Calculated properties

am-InGaZnO4, O atom (bonded to 1 In and 2 Ga; 3.58 Å from the defect) at an O vacancy (charge +2; the missing O was bonded to 1 In, 1 Ga and 2 Zn; nearest metals Ga at 2.0 Å, Zn at 2.1 Å, Zn at 2.2 Å, In at 2.4 Å and Ga at 3.5 Å) by r2SCAN (remark: such values missed their lab check; a learned potential made the glass) → C_Q(¹⁷O) 5.07 MHz, asymmetry parameter η of the electric field gradient tensor 0.39